Computed values

orthorhombic InAl$_{4}$N$_{5}$ (space group Imm2); PET-OMat-S (machine-learned potential); volume per atom 12 Å³/atom
tetragonal TiCu$_{2}$ (space group P4/nmm); PET-MAD-S 1.6 (machine-learned potential); volume per atom 13 Å³/atom
SnCd3SSe3 (space group R3m), at 0.5 GPa; r2SCAN meta-GGA; volume per atom 23 Å³/atom
trigonal BaSr$_{2}$ZnSi$_{2}$O$_{8}$ (space group P$\bar{3}$m1), -1.5% equibiaxial strain in (11$\bar{2}$0); DFT (PBEsol); volume per atom 13 Å³/atom
cubic MnFeGa$_{2}$ (space group Fm$\bar{3}$m); HSE06 hybrid DFT; volume per atom 15 Å³/atom
GaB3P3Sb (space group Cm); DFT (PBEsol); volume per atom 15 Å³/atom
tetragonal MnGaSi (space group I4/mmm), -1% equibiaxial strain in (001); r2SCAN meta-GGA; volume per atom 13 Å³/atom
tetragonal CdHgTe$_{2}$ (space group P$\bar{4}$m2), periodic 3/3 multilayer; r2SCAN meta-GGA; volume per atom 35 Å³/atom